Crystal	Space group	Case	Theory	Result
Sc2AgLi	Cmcm	-	r²SCAN	density of states N(E) averaged over approximately E$_F$ ± 0.2 eV 0.955 states/eV per atom
Ba$_3$SiAlSn$_2$	Imm2, No. 44	-	BEEF-vdW	density of states N(E) averaged over approximately E$_F$ ± 0.2 eV 0.523 states/eV per atom
SnSe	Pm$\bar{3}$m, No. 221	same cell size and shape as SnTe	HSE12	density of states N(E) averaged over approximately E$_F$ ± 0.2 eV 0.200 states/eV per atom; Fermi velocity averaged over the Fermi surface 5.798 10⁵ m/s
Hf4MoCN4	I4mm	-	GGA-PBEsol	density of states N(E) averaged over approximately E$_F$ ± 0.2 eV 0.372 states/eV per atom
GeSe3	P21/m	-1.6% biaxial strain in the (001) plane	LAK	density of states N(E) averaged over approximately E$_F$ ± 0.2 eV 0.093 states/eV per atom
CuZn$_5$	Cmmm, No. 65	-	GGA-PBEsol	density of states N(E) averaged over approximately E$_F$ ± 0.2 eV 0.295 states/eV per atom
PdO$_2$F$_5$	P1, No. 1	at 0.5 GPa	LDA	density of states N(E) averaged over approximately E$_F$ ± 0.2 eV 0.607 states/eV per atom
Ca$_2$ZnIn$_2$	C2/m, No. 12	-	r²SCAN	density of states N(E) averaged over approximately E$_F$ ± 0.2 eV 0.523 states/eV per atom